In2AuPd (10-10) surface (P-3m1), 3.6 Å film by DFT-r2SCAN => specific surface energy 0.81 J/m2
Al2Ti2Hf (100) surface (P4/mbm), 3.7 Å film by DFT-PBEsol => specific surface energy 2.13 J/m2
AuAsO4 (100) surface (I-4), 6.0 Å film by MACE-MPA-0 (machine-learned potential) => specific surface energy 0.32 J/m2
cobaltite (CoAsS), (010) face, 16.5 Å film by DFT (LDA) (remark: doubtful: it includes the strain energy of another functional's geometry) => specific surface energy 1.65 J/m2
Cu2SrBaSi2 (11-20) surface (P-3m1), 6.1 Å film by DFT-HSE06 (remark: doubtful: it includes the strain energy of another functional's geometry) => specific surface energy 0.83 J/m2
InNbTi2 (110) surface (Fm-3m), 9.2 Å film by r²SCAN+rVV10 => specific surface energy 2.10 J/m2
Ba2SrCa (R3m), (11-20) surface, 6.2 Å film by DFT-r2SCAN (remark: doubtful: the cells may differ in a second way, such as a distortion that only some of them made, so their differences needn't come from the stated change) => specific surface energy 0.38 J/m2
InCdAsS (11-20) surface (R3m), 12.7 Å film by PET-MAD-S 1.6+D3(BJ) (machine-learned potential) => specific surface energy 0.61 J/m2
SnAlO3 (10-11) surface (P-31m), 10.8 Å film by PET-OMAD-S (machine-learned potential) => specific surface energy 1.41 J/m2
WSrO4 (010) surface (P2/c), 17.3 Å film by PET-OMat-S (machine-learned potential) => specific surface energy 0.61 J/m2
AlW2NbN4 (11-20) surface (P3m1), 4.5 Å film by PET-OMat-S (machine-learned potential) => specific surface energy 1.37 J/m2
Ni2NdGe2 (100) surface (I4/mmm), 4.1 Å film by DFT-PBEsol => specific surface energy 1.40 J/m2
ThNa2F6 (11-20) surface (P-31m), 11.3 Å film by PET-MAD-S 1.6 (machine-learned potential) => specific surface energy 0.48 J/m2
ZnAgZr4 (101) surface (P4/mmm), 9.4 Å film by DFT-HSE06 (remark: doubtful: it includes the strain energy of another functional's geometry) => specific surface energy 1.92 J/m2
AuAg4In (P3m1), (11-20) surface, 4.4 Å film by DFT (LDA) (remark: doubtful: it includes the strain energy of another functional's geometry) => specific surface energy 1.30 J/m2
Ir5Fe (010) surface (Cm), 5.4 Å film by DFT-PBEsol => specific surface energy 3.35 J/m2
In3CuAg3 (10-10) surface (P63/mmc), 14.4 Å film by DFT-r2SCAN => specific surface energy 0.62 J/m2
Fe8Al2Si (C2/m), (100) surface, 10.0 Å film by DFT-HSE06 (remark: doubtful: it includes the strain energy of another functional's geometry) => specific surface energy 1.46 J/m2
W2PtPd3 (Pmm2), (110) surface, 9.0 Å film by DFT-HSE06 (remark: doubtful: it includes the strain energy of another functional's geometry) => specific surface energy 2.10 J/m2
YGe2NbO6 (Amm2), (010) surface, 6.2 Å film by DFT (LDA) (remark: doubtful: it includes the strain energy of another functional's geometry) => specific surface energy 0.84 J/m2
GaRh3 (311) surface (Pm-3m), 11.4 Å film by r²SCAN+SOC (remark: doubtful: it includes the strain energy of another functional's geometry) => specific surface energy 2.00 J/m2
SiS2 (Pna21), (100) surface, 11.7 Å film by optB88-vdW (remark: doubtful: it includes the strain energy of another functional's geometry) => specific surface energy 0.80 J/m2
Ni3Mg (10-10) surface (P63/mmc), 8.9 Å film by CHGNet 0.3.0 (machine-learned potential) => specific surface energy 1.08 J/m2
Pb5S3SeTe (Imm2), (100) surface, 6.4 Å film by MACE-MPA-0 (machine-learned potential) => specific surface energy 0.42 J/m2